La₃AlCl₃ [No. 221] by r2SCAN+rVV10 → elongation of the crystal's equilibrium form 1, flatness of the equilibrium crystal shape 1, weighted surface energy γ̄ (Wulff shape) 0.623 J m-2, 5 nm particle formation energy -1.618 eV per atom
YZn₃Ga [No. 107] by r2SCAN+rVV10 → elongation of the crystal's equilibrium form 1, flatness of the equilibrium crystal shape 1.05, fractional area of the dominant set of symmetry-equivalent faces on the Wulff polyhedron 40 %, weighted surface energy γ̄ (Wulff shape) 1.48 J m-2, 5 nm particle formation energy -0.263 eV per atom, sphericity of the Wulff shape 0.96
ordered Zr₁.₅Ti₀.₅Cu [No. 99] by r2SCAN → elongation of the crystal's equilibrium form 1, flatness of the equilibrium crystal shape 1.107, fractional area of the dominant set of symmetry-equivalent faces on the Wulff polyhedron 42 %, weighted surface energy γ̄ (Wulff shape) 1.87 J m-2, 5 nm particle formation energy 0.157 eV per atom, sphericity of the Wulff shape 0.96
ZrMnIr [No. 74] by r2SCAN → elongation of the crystal's equilibrium form 1.01, flatness of the equilibrium crystal shape 1.06, fractional area of the dominant set of symmetry-equivalent faces on the Wulff polyhedron 28 %, weighted surface energy γ̄ (Wulff shape) 2.231 J m-2, 5 nm particle formation energy -0.426 eV per atom, sphericity of the Wulff shape 0.97
nevskite (BiSe) [P-3m1] by rev-vdW-DF2 → elongation of the crystal's equilibrium form 1, flatness of the equilibrium crystal shape 2.94, fractional area of the dominant set of symmetry-equivalent faces on the Wulff polyhedron 58 %, weighted surface energy γ̄ (Wulff shape) 0.31 J m-2, 5 nm particle formation energy -0.225 eV per atom, sphericity of the Wulff shape 0.76
orthorhombic CaZrO3 [Pnma] by r2SCAN → elongation of the crystal's equilibrium form 1.04, flatness of the equilibrium crystal shape 1.011, fractional area of the dominant set of symmetry-equivalent faces on the Wulff polyhedron 43 %, weighted surface energy γ̄ (Wulff shape) 1.36 J m-2, 5 nm particle formation energy -3.455 eV per atom, sphericity of the Wulff shape 0.94
Zr₁₀Al₃Sb₃ [No. 189] by r2SCAN → elongation of the crystal's equilibrium form 1, flatness of the equilibrium crystal shape 1.09, fractional area of the dominant set of symmetry-equivalent faces on the Wulff polyhedron 36 %, weighted surface energy γ̄ (Wulff shape) 1.661 J m-2, 5 nm particle formation energy -0.369 eV per atom, sphericity of the Wulff shape 0.96
Zr2O [P-31m] by r2SCAN → elongation of the crystal's equilibrium form 1, flatness of the equilibrium crystal shape 1.04, fractional area of the dominant set of symmetry-equivalent faces on the Wulff polyhedron 41 %, weighted surface energy γ̄ (Wulff shape) 1.78 J m-2, 5 nm particle formation energy -1.761 eV per atom, sphericity of the Wulff shape 0.94